| compound | symmetry | system | functional | remark | result | experiment |
|---|---|---|---|---|---|---|
| BeMnS2 | R3m | - | r2SCAN | - | bulk modulus B 71 GPa | - |
| Cu2AsF | P21 | - | r2SCAN+rVV10 | - | volume per atom 14 Å³ per atom | - |
| trigonal LiScGaZr2N5 | P3m1 | - | r2SCAN | - | volume per atom 12 Å³ per atom | - |
| NaOsSiO5 | C2/c | (11-1) surface | r2SCAN | - | surface formation energy 1.3 J m-2 | - |
| hexagonal WMo4TcC6 | P-62m | - | r2SCAN | - | volume per atom 10 Å³ per atom | - |
| MnCo2Al8 | Cmmm | - | r2SCAN | - | volume per atom 16 Å³ per atom | - |
| orthorhombic Ni2Fe3AlO8 | Imma | - | r2SCAN+U | - | largest local moment 3.91 μ_B; saturation magnetisation μ_0M_s 0.00 T; energy of the lowest non-ferromagnetic order relative to the ferromagnetic state -136.1 meV per magnetic atom | NiFe1.5Al0.5O4 (alloy, Fd-3m): saturation moment per atom = 0.071 μB (slowly cooled from 1400 C) |
| rhombohedral Os2Be17 | R-3m | - | r2SCAN | - | volume per atom 8 Å³ per atom | - |
| trigonal YCuZnAs2 | P3m1 | - | r2SCAN | - | ρ 6.27 g/cm^3; energy relative to competing phases 7 meV per atom; atomization energy per atom 3.86 eV atom⁻¹ | - |
| rhombohedral LiGeTe2(21-34) slab | R-3m | - | r2SCAN+rVV10 | - | surface formation energy 0.4 J m-2 | - |
| monoclinic silicon dioxide | C2/m | ISPIN = 1 | r2SCAN+rVV10 | - | ρ 2.42 g/cm^3; atomization energy per atom 6.52 eV atom⁻¹ | SiO2 (phase not stated): density = 2.65 g/cm³ (crystalline); SiO2 (α): cohesive energy = 1851 kJ/mol, or 6.395 eV per atom (0 K, from formation enthalpies) |
| orthorhombic Al2SiO5 | Pmmn | - | HSE06 | - | HSE06 Young's modulus 296 GPa; modulus of rigidity from HSE06 122 GPa; B (HSE06) 170 GPa; specific stiffness (E/ρ) 81.5 GPa cm³/g | Al2SiO5 (sillimanite, Pnma): Young's modulus = 235.9 GPa, shear modulus = 91.5 GPa (single crystal, 298 K, isotropic average), bulk modulus = 170.8 GPa (single crystal, 298 K, adiabatic) |
| tetragonal CuMgO2 | I41/amd | - | a study of an altermagnet's splitting in HSE06 (with r2SCAN's k-mesh correction) | from a coarse k-mesh | mean AM spin splitting at the HSE06 level 0.060 eV | - |
| Fe2OCl4 | C2/m | - | r2SCAN+U+rVV10 | - | bulk modulus B 20 GPa | - |
| trigonal NiBTe3 | P-3 | ISPIN = 1 | r2SCAN+rVV10 | - | formation energy per atom -0.1 eV atom⁻¹ | - |
| orthorhombic bismuth(III) oxide | P212121 | - | r2SCAN | - | formation energy per atom -1.2 eV atom⁻¹ | Bi2O3 (P21/c): formation enthalpy = -573.9 kJ/mol |
| orthorhombic CaScGaO4 | P212121 | ISPIN = 1 | r2SCAN+U | - | volume per atom 12 Å³ per atom | - |
| orthorhombic Ti3CrGe8 | C222 | - | PBEsol | - | volume per atom 15 Å³ per atom | - |
| tetragonal NdYSc2O6 | P42/nmc | - | r2SCAN | - | volume per atom 13 Å³ per atom | - |
| hexagonal TiNb3Se6 | P6322 | double counting: fixed, bands: r2scan, kelvin: 600 | r2SCAN+DMFT at 600 K with a fixed double counting | - | DMFT magnetic-ion character of the band-edge states (lesser of the two edge values, 0 if there is no gap or a broad band defines it) 0.00 % | - |
| cubic LuInF6 | Fm-3m | - | r2SCAN | - | formation energy per atom -3.6 eV atom⁻¹ | - |
| monoclinic Ce4Os3 | C2/m | - | r2SCAN | - | shear elastic modulus 12 GPa; tensile modulus 36 GPa | - |
| BiScO2 | Pmmn | - | r2SCAN+rVV10 | - | volume per atom 18 Å³ per atom | - |
| tetragonal Mn3Pd | P-4m2 | - | r2SCAN | - | volume per atom 15 Å³ per atom | - |
| tetragonal ScZr2NbFe8 | P-4m2 | - | r2SCAN+rVV10 | - | ρ 7.40 g/cm^3; energy relative to competing phases 11 meV per atom; atomization energy per atom 5.35 eV atom⁻¹; density of states at the Fermi energy 0.64 per eV per atom | - |
| tetragonal MgBeSi2 | P42/nmc | - | r2SCAN | - | bulk modulus B 79 GPa | - |
| monoclinic LaAu3O6 | C2/c | - | r2SCAN | - | volume per atom 15 Å³ per atom | - |
| triclinic BiCrBPTe6 | P1 | - | r2SCAN+rVV10 | - | volume per atom 30 Å³ per atom | - |
| monoclinic Cu2Mo2O5 | P2/m | - | r2SCAN | - | magnetic moment per atom 0.0 μB per atom | - |
| orthorhombic SrPrCuSe3 | Pnma | - | r2SCAN+rVV10 | - | shear elastic modulus 28 GPa; tensile modulus 71 GPa | - |
| orthorhombic FeCo2 | Immm | - | revTPSS | - | computed energy gap 0.0 eV | - |
| orthorhombic MgNb4FeGa18 | Cmmm | - | r2SCAN | - | volume per atom 16 Å³ per atom | - |